Calculated properties

Formula; Case; Functional; Remark; O Bader charge (ground state) [e]; Bader charge on core-ionised O, counting the hole's positive charge [e]
monoclinic HfO2(-111) hydroxylated to 2.3 bridged and 2.3 terminal OH groups/nm²; "surface O atom (bonded to H and 2 Hf, and to Mo of the adsorbate; donating an H bond to O; 0.5 Å below the adsorbate-free surface's top heavy atom) beside the adsorbed product of the step Mo(CO)6 → Mo(CO)5* + CO, adsorbate coverage of 0.76 per nm²"; r2SCAN on r2SCAN+rVV10 geometries; the product may have lower forms; -1.38; -0.86